DFT results

Task: estimate the transition-state theory on r2SCAN+rVV10 result for isopropoxodimethylaluminium adsorbed on a full inhibitor layer of bis(dimethylamino)dimethylsilane (bound by SiMe2(NMe2)2 → SiC6H17N2* + ½ H2; 1.9 per nm²), less one molecule per cell, on clean Ru(0001) (cell footprint 1.57 nm², gas pressure set to 10 Pa) (remark: not checked against measurements; with estimated vibrations).
Answer: log10 of the equilibrium fractional coverage by the intact molecule, ignoring reactions (250 °C) 0.0

Q: What does r2SCAN+rVV10 give for amorphous HfO₂ with 0.8 oxygen atoms per nm² of its clean surface exchanged for chlorine at 2 Cl per O (1.20 nm² surface cell) (remark: one patch of a glass that a learned potential made)?
A: The highest occupied level of the slab (relative to vacuum) is -7.55 eV and the lowest unoccupied level of the slab (relative to vacuum) is -3.19 eV.

Task: estimate the r²SCAN result for the F_O defect in amorphous InGaZnO₄ with a low mass density of 5.53 g cm⁻³ (Fermi level at the conduction band edge, reference states ½F₂ and ½O₂, oxygen site with original nearest neighbors Ga (1.85 Å) and Zn (1.87, 1.97 Å)) (remark: a learned potential made the glass; not checked against measurements; one site in one model).
Answer: formation energy (charge +1) -1.61 eV

Q: What does HISS give for As at the O position in α-quartz silica in P3₂21 (total spin moment of 1 μB in the 0 charge state and 0 μB in the -1 charge state) (remark: a lower state was found; this method missed its lab check)?
A: The transition level above valence band (0/-1) is 5.93 eV and the transition level below conduction band (0/-1) is 3.05 eV.

Task: estimate the r2SCAN on HSE06 geometries result for an interstitial Tc atom in silicon (charge 0, spin 1/2, about D2d symmetry, nucleus: Si with 4 Si at 2.35 to 2.39 Å and 1 Tc at 2.74 Å, 2.74 Å from the atom with the most spin, mean of 4 alike) (remark: sensitive to the k-mesh).
Answer: net spin on the atom (in its Voronoi cell) 0.002 electrons

Task: estimate the rev-vdW-DF2 result for the dissociation step *CH₃C(CH)CH₂ → *CH₃CCH + *CH₂ on the (111) facet of Cu.
Answer: C-C distance in the transition state (breaking bond) 2.28 Å, magnitude of the transition state's imaginary frequency (rigid slab) 244 cm-1, net Bader charge on the adsorbate in the transition state -0.80 e and zero-point correction to the forward barrier -0.10 eV